{"compound": "interstitial H near the interface of Si3N4 on GaN(1-100)", "system": "0.0 Å into the GaN from interface 2, bonded to 1 N at charge +1, bonded to 1 Si at charge -1", "method": "TASK", "remark": "one site in one model; its depth differs with its charge; the same calculation in HSE06 missed its lab check", "Et − Ev (+1/-1), GaN [eV]": 3.04}